With DFT-r2SCAN, we obtain for ordered Hf₂Ta₀.₅Nb₀.₅Se₃Te₃ in P1, No. 1 (remark: doubtful: it includes the strain energy of another functional's geometry) an energy of mixing ΔE_mix (reference states: Hf₂TaSe₃Te₃ and Hf₂NbSe₃Te₃, both in space group Cm) of -1.060 meV atom⁻¹.